| Crystal | Case | Functional | Remark | Lower limit of the log10 uptake rate ratio (bare Si to dried SiO2) at 400 °C | Lower limit of the log10 uptake rate ratio (bare Si to dried SiO2) at 500 °C | Lower limit of the log10 uptake rate ratio (bare Si to dried SiO2) at 600 °C | Upper bound on log10 of the uptake rate ratio of bare Si to dried SiO2 at 400 °C | Upper bound on log10 of the uptake rate ratio of bare Si to dried SiO2 at 500 °C | Upper bound on log10 of the uptake rate ratio of bare Si to dried SiO2 at 600 °C |
|---|---|---|---|---|---|---|---|---|---|
| bare Si(100), with buckled dimers (p(2×2)) versus dried amorphous SiO2, with strained, exposed Si and 1.4 free OH per nm² | initial uptake of GeH4 with no inhibitor, under 10 Pa of precursor | transition-state theory on optB88-vdW//r²SCAN+rVV10 (no better than guessing on published processes) | r2SCAN+rVV10 missed its lab check on sticking probabilities; first steps on ideal surfaces, not a film's selectivity; one patch of a glass that a learned potential made; the limits are for a further step that takes 1 s or no time; the slab has a lower form; this approach missed its lab check on selectivity; uptake on bare Si may be too low | 2.9 | 2.5 | 1.7 | 6.8 | 6.6 | 6.6 |